hydroxylated m-ZrO₂(-111) with 4.5 bridging OH/nm², reaction [C6H5N]H* + HfCl4 → [C6H5N]HfCl3* + HCl at a full inhibitor layer of aniline (bound by aniline + OH* → C6H6N* + H2O; 2.3 per nm²), less one molecule per cell,, 1.33 nm² cell; ωB97M-V//r²SCAN+rVV10 (remark: not checked against measurements; a higher saddle may lie on the way; from a constrained structure, not a true saddle); E_TS relative to the separated reactants -1.45 eV; activation energy E_a referenced to the adsorbed state 1.74 eV
single Au adatom on 4H-SiC(0001), with one H on each top Si atom, including any reaction with the surface; PBEsol (remark: the same calculation in r2SCAN+rVV10 missed its lab check; it reacts with the surface, and a lower structure may well be missing); −E_ads, relative to the free atom (positive for stable adsorption) 1.30 eV
gaseous MoO; ωB97M-V//PBE0-D3(BJ); ground-state spin multiplicity (2S+1) 5
Cu (copper) in Fm-3m, no. 225, Ag impurity on the (111) surface, unreconstructed, with the B step (close-packed, with a triangular microfacet), on the vicinal (332) surface with terraces 11.7 Å wide, one Ag per 7.6 Å of step; r²SCAN+rVV10 on rescaled PBEsol geometries (remark: not checked against measurements); E_terrace − E_step (total energies at the most stable site of each kind, positive if the step is preferred) 0.18 eV; step energy change Δβ per unit length (Ag moved from terrace to step) -24 meV/Å; log₁₀(θ_step/θ_terrace) for the most favorable step and terrace sites in the dilute Boltzmann limit at 25 °C 3.1; log₁₀(θ_step/θ_terrace) for the most favorable step and terrace sites in the dilute Boltzmann limit at 200 °C 2.0; log₁₀(θ_step/θ_terrace) for the most favorable step and terrace sites in the dilute Boltzmann limit at 400 °C 1.4
polar orthorhombic Hf₀.₅Zr₀.₅O₂ with Ti substituting for 6.25% of the cations, clamped to the polar phase's (001) plane at -3% biaxial strain, in its own lowest orientation, one quasi-random Hf15Zr15Ti2O64 cell; r²SCAN+rVV10 (remark: not checked against measurements); relative energy with respect to the ferroelectric Pca2_1 film -61.9 meV per formula unit
(110) face of silicon with one hydrogen atom chemisorbed on each outermost atom, band of the Mo-Cl stretch of Cl bonded to Mo (mixed with the motion of the slab's own bonds; one mode per cell) at the reacting site after the step Si-H* + MoO2Cl2 → Si-MoO2Cl* + HCl, 1.3 nm² cell; r²SCAN+rVV10 (remark: not checked against measurements; this method's intensities are noisy on Si and Ge, and weak ones by twofold or more; the product may have lower forms); absolute IR intensity A per cell (E-field perpendicular to the surface) 10 km/mol
a-In–Ga–Zn–O with cation ratio In:Ga:Zn = 2:1:1, Ga atom (bonded to 5 O; 3.32 Å from the defect) at interstitial H (charge -1; as H on metal; nearest metals Zn at 1.7 Å, Zn at 1.8 Å, In at 2.1 Å, In at 3.1 Å and In at 3.3 Å); r2SCAN (remark: not checked against measurements; a learned potential made the glass; usually not the lowest form at this charge; without the cell's charged background, about 0.2 eV higher per unit of positive charge; with the core hole its sign may differ); Ga 1s binding energy shift in the initial-state approximation, relative to the Ga mean in the pristine film -0.31 eV; Ga 1s BE shift (initial state only, same atom, defective minus pristine) 0.14 eV
Al vacancy on Al-terminated D023 Al3Zr(112), ideal cut, lowest-energy termination; r²SCAN + transition-state theory with r²SCAN vibrations (remark: this method missed its lab check on pure metals' adatoms; a lower path may exist; may include the magnetism of the slab's underside); decimal logarithm of the defect diffusivity in cm²/s for surface migration across [-110] at 300 °C -13.4; log10 of the mass-transfer surface diffusivity δ_s·D_s in cm^3/s across [-110] at 100 °C, stoichiometric composition -44.5; log10 of the mass-transfer surface diffusivity δ_s·D_s in cm^3/s across [-110] at 300 °C, stoichiometric composition -32.1; log10 of the mass-transfer surface diffusivity δ_s·D_s in cm^3/s across [-110] at 400 °C, stoichiometric composition -28.7
W interstitial defect inside an unsupported 2H-WSe₂ monolayer with 2% in-plane biaxial compressive strain; dielectric-dependent range-separated hybrid r²SCAN (remark: the same atoms are lower as another defect; such values missed their lab check); (+1/0) CTL above the VBM 0.47 eV; (+1/0) CTL below the CBM 2.20 eV; ε(+1/0) − E_vac -5.23 eV; (0/-1) CTL above the VBM 2.39 eV; (0/-1) CTL below the CBM 0.27 eV; ε(0/-1) − E_vac -3.31 eV
Ba-doped m-ZrO₂ (P21/c), 6.25 cat% Ba, with 3.12% compensating O vacancies, clamped to the polar phase's (111) plane at 0% biaxial strain, in its own lowest orientation, one quasi-random Zr30Ba2O62 cell; LDA (remark: not checked against measurements; the monoclinic phase is strongly distorted); ε_r^S (static, mean) 21.6; static permittivity normal to the film at fixed strain, with its long axis at about 55° to the film's normal, its twofold axis at about 55° to the film's normal and the normal within its obtuse angle 23.3; mean high-frequency relative permittivity 5.46; lowest principal clamped static permittivity ε^S 20.2; middle eigenvalue of the static dielectric tensor at fixed strain 20.8; highest principal static k value at fixed strain 23.6
clean beta-phase Si₃N₄(0001) substrate after N₂O adsorption, coverage 0.67 per nm², intact; RPBE-D3//r²SCAN+rVV10 (remark: not checked against measurements; the surface is metastable, as it has a lower form); ΔE_ads (negative means binding) -1.95 eV
InGaZnO₄ (amorphous, bare surface), O atom (bonded to C and Al, and to Zn of the surface) of intact adsorbed AlMe2(OiPr), coverage 0.86 per nm²; r²SCAN ΔSCF on r²SCAN+rVV10 geometries (remark: its lab check passed, but had no case like this; one small patch, and a learned potential made the glass); oxygen 1s ionisation energy referred to the adsorbate-free surface's vacuum level after calibration against a single measured line 537.30 eV; XPS chemical shift of O 1s from the substrate component 1.27 eV; initial-state O 1s chemical shift referenced to the substrate signal 0.38 eV; O 1s XPS shift due to final-state effects, measured from the substrate's own peak 0.89 eV